Calculated properties

DFT-PBEsol gives ordered MgIn0.5Ga0.5 in No. 22 (remark: doubtful: the cell and its end members may not have kept one structure) an E_mix (ref. In3Ga and Mg3Ga, both I4/mmm) of -62.80 meV atom⁻¹.